First-principles data

Compound  Space group  Functional  Electronic permittivity  Ionic permittivity  Refractive index  Birefringence  Reflectance below the gap  Electronic polarisability [Å³ per formula unit]
SrMgCo(PO4)2  P-1, No. 2  r2SCAN+U and HSE06  2.81  5.74  1.68  0.035  0.064  13.8